DFT results

Calculations on CoPd3Sn4 (P-3m1) (on the lattice of CoCu3Sn4) with DFT (PBEsol) yield a calculated energy gap of 0.00 eV.